1. hydrogenated amorphous silicon carbonitride (SiCN:H) with 21% H (modelled as Si46N32C26H28), one Ar atom, at one cell's bottleneck, in a ring of 8 Si, 4 C and 4 N atoms, centred 1.57 Å from the nearest atom of the undisturbed glass, closest contact Ar to H 2.12 Å, at the transition state: r2SCAN+rVV10 (remark: the glass is a bond-switching model) Bader topological charge of Ar -0.04 e, largest shift in position of a host atom 0.56 angstrom, glass strain energy 0.81 eV
2. amorphous SiOₓ with x = 1.75 (modelled as Si40O70), one Ar atom, at one cell's lowest site, centred 3.25 Å from the nearest atom of the undisturbed glass, closest contact Ar to O 3.28 Å, at rest: r2SCAN+rVV10 (remark: the glass is a bond-switching model) Bader topological charge of Ar 0.00 e, largest shift in position of a host atom 0.04 angstrom, glass strain energy 0.00 eV
3. OSG (SiCOH) with one methyl group per Si atom (modeled as Si₂₂C₂₂O₃₃H₆₆), one Ar atom, transition state at a single cell's bottleneck: centre to nearest atom of the empty glass 1.66 Å, shortest guest–glass separation Ar···H 2.53 Å: r2SCAN+rVV10 (remark: the glass is a bond-switching model; the gas only turns or shifts at the saddle; one of the path's saddles is unconfirmed, so the barrier may be too low) Bader topological charge of Ar -0.01 e, largest shift in position of a host atom 1.01 angstrom, glass strain energy 0.22 eV
4. a-AlN, one Ar atom, solute at rest in its lowest-energy site in one amorphous cell, centred 1.99 Å from the nearest atom of the solute-free host, minimum solute–host separation r(Ar–N) = 2.60 Å: r2SCAN+rVV10 (remark: a learned potential made the glass; bonds of the glass change) Bader topological charge of Ar -0.13 e, largest shift in position of a host atom 0.71 angstrom, glass strain energy 0.36 eV
5. a-Si₄O₅N₂, one Ar atom, transition state, bottleneck of one cell, ring atoms: 7 Si, 3 N and 4 O, center to nearest atom of unperturbed glass: 2.16 Å, shortest contact: 2.50 Å for Ar–O: r2SCAN+rVV10 (remark: a learned potential made the glass) Bader topological charge of Ar -0.02 e, largest shift in position of a host atom 0.46 angstrom, glass strain energy 0.95 eV
6. a-Si₃N₄, one Ar atom, solute at rest in its lowest-energy site in one amorphous cell, centred 2.36 Å from the nearest atom of the solute-free host, minimum solute–host separation r(Ar–N) = 2.57 Å: r2SCAN+rVV10 (remark: a learned potential made the glass) Bader topological charge of Ar -0.04 e, largest shift in position of a host atom 0.21 angstrom, glass strain energy 0.30 eV
7. a-HfSiO₄, one Ar atom, transition state, bottleneck of one cell, ring atoms: 3 Hf, 2 Si and 5 O, center to nearest atom of unperturbed glass: 2.04 Å, shortest contact: 2.58 Å for Ar–O: r2SCAN+rVV10 (remark: a learned potential made the glass) Bader topological charge of Ar -0.01 e, largest shift in position of a host atom 0.60 angstrom, glass strain energy 0.88 eV
8. SiO₂ glass of ordinary density modelled by the bond-switching method, one Ar atom, single-cell bottleneck in a ring containing 12 silicon and 12 oxygen atoms, center-to-nearest-atom distance 2.53 Å in the pristine glass, closest approach 2.74 Å between Ar and O, evaluated at the transition state: r2SCAN+rVV10 (remark: the glass is a bond-switching model) Bader topological charge of Ar 0.00 e, largest shift in position of a host atom 0.22 angstrom, glass strain energy 0.16 eV
9. amorphous porous organosilicate (SiCOH) with a 2:3 molar ratio of methyl groups to silicon (Si₂₇C₁₈O₄₅H₅₄ structural model), one Ar atom, solute at rest in its lowest-energy site in one amorphous cell, centred 2.85 Å from the nearest atom of the solute-free host, minimum solute–host separation r(Ar–H) = 2.89 Å: r2SCAN+rVV10 (remark: the glass is a bond-switching model) Bader topological charge of Ar 0.00 e, largest shift in position of a host atom 0.19 angstrom, glass strain energy 0.01 eV
10. Si₃₀B₈O₇₂ model of borosilicate glass with four B for every 15 Si, one Ar atom, solute at rest in its lowest-energy site in one amorphous cell, centred 3.02 Å from the nearest atom of the solute-free host, minimum solute–host separation r(Ar–O) = 3.20 Å: r2SCAN+rVV10 (remark: the glass is a bond-switching model) Bader topological charge of Ar 0.00 e, largest shift in position of a host atom 0.18 angstrom, glass strain energy 0.01 eV